## short-circuited TiN(111)/Pca2_1-Hf0.5Zr0.5O2(001)/TiN(111) heterostructure with each electrode terminated by its Ti plane, 8 cation planes thick, ordered alloy, rock-salt TiN strained to fit the film, single domain, polarization counted from cubic fluorite, with Ga in place of all the outermost cations and 1/2 O removed for each outermost cation at its top interface, at the bottom electrode
LDA on r2SCAN+rVV10 geometries results
remark: the same calculation in r2SCAN+rVV10 missed its lab check; an interface reacted; includes any change in the interface's bonding
change in the electron barrier on polarization switching (pointing away from the electrode minus toward it): 0.55 eV

## short-circuited W(110)/Pca2_1-ZrO2(001)/W(110) heterostructure, 8 cation planes thick, bcc W strained to fit the film, abrupt single-domain model, polarization counted from cubic fluorite
PBEsol on r2SCAN+rVV10 geometries results
remark: the same calculation in r2SCAN+rVV10 missed its lab check; includes any change in the interface's bonding
change in the electron barrier on polarization switching (pointing away from the electrode minus toward it): -0.32 eV

## short-circuited TiC(111)/wz-Ga0.67Sc0.33N(0001)/TiC(111) heterostructure with each electrode terminated by its Ti plane, 8 cation planes thick, ordered alloy with zigzag chains of the rarer cation, rock-salt TiC strained to fit the film, single domain
PBEsol with a finer k-mesh on r2SCAN+rVV10 geometries results
remark: the same calculation in r2SCAN+rVV10 missed its lab check; the electrode is strained by up to 6.3%; an interface reacted; rough, as the potential in the film isn't linear; includes any change in the interface's bonding
change in the electron barrier on polarization switching (pointing away from the electrode minus toward it): 0.41 eV

## short-circuited W(110)/Pca2_1-Hf0.5Zr0.5O2(001)/W(110) heterostructure, 8 cation planes thick, ordered alloy, bcc W strained to fit the film, abrupt single-domain model, polarization counted from cubic fluorite, with Sr in place of all the outermost cations and 1 O removed for each outermost cation at its top interface, at the bottom electrode
TASK on r2SCAN+rVV10 geometries results
remark: the same calculation in r2SCAN+rVV10 missed its lab check; includes any change in the interface's bonding
change in the electron barrier on polarization switching (pointing away from the electrode minus toward it): -0.19 eV